Simulation summary

Formula & Symmetry & Case & Theory & Vacuum work function [eV] \\
\hline
Zr$_{2}$NiGe$_{2}$ & C2/m, no. 12 & (001) face, 8.5 Å thin film & hybrid DFT (HSE06) & 3.7 \\